Simulation summary

## InBSb2 in P3m1, -0.8% biaxial strain in the (11-20) plane
DFT-PBEsol results
volume: 25.2 A^3/atom

## beta-Ge3N4 in P63/m, +1.5% biaxial strain in the (0001) plane
HSE06@PBE results
calculated minimum vertical band gap: 3.234 eV